Calculations on RuO2 (P42/mnm) (+0.5% biaxial strain in the (110) plane) with PET-OMAD-S (machine-learned potential) yield an energy difference ΔE with respect to the unstrained lattice of 1.043 meV atom⁻¹ and an average in-plane stress (tensile positive) of 3.274 GPa.
With SevenNet-0 (machine-learned potential), we obtain for La4Ni8AgPtSb6 (I-42m, tetragonal) an atomic volume of 19.8 A^3/atom.
With BLYP, we obtain for HfNi2Al5 (I4/mmm, tetragonal) an atomic volume of 15.2 A^3/atom.
Calculations on Co2FeSi (Fm-3m) (+1.5% uniaxial strain along [111]) with DFT-r2SCAN yield a calculated E_gap of 0.00 eV.
Calculations on In5P2N2Sb (C2) with DFT-PBEsol yield an atomic volume of 22.1 A^3/atom.
Calculations on Heusler TiFe2Ga (+0.75% biaxial strain in the (001) plane) with MACE-MPA-0 (machine-learned potential) yield an energy difference ΔE with respect to the unstrained lattice of 1.066 meV atom⁻¹ and an average in-plane stress (tensile positive) of 1.822 GPa.
Calculations on ZnSiCl6 (R-3, rhombohedral) with PET-MAD-S 1.6 (machine-learned potential) (remark: without LO-TO splitting) yield an ω_max(Γ) of 362 cm⁻¹.
With DFT (LDA), we obtain for Ti4RuAlC2 (P-6m2, hexagonal) a density of electronic states g(E) within roughly 0.2 eV on either side of the Fermi level of 0.656 states/eV per atom.